Simulation summary

1. 4H-SiC (P63mc), Va(Si)-mediated B(Si) diffusion, path: the lowest for long-range travel within one plane, charge 0: DD-r2SCAN (remark: a rival form or path lies close; not checked against measurements) migration volume (positive if pressure raises the barrier) 14.4 Å³
2. amorphous Al2O3 with 7.2 OH per nm², W(CO)6 adsorbed on a full inhibitor layer of (dimethylamino)trimethylsilane (bound by SiMe3(NMe2) + H* → SiC3H9* + C2H7N; 2.7 per nm²), 1.11 nm² cell: ωB97M-V//r2SCAN+rVV10 (remark: not checked against measurements; one patch of a glass that a learned potential made; the slab has a lower form) molecular adsorption energy (negative if bound) -0.69 eV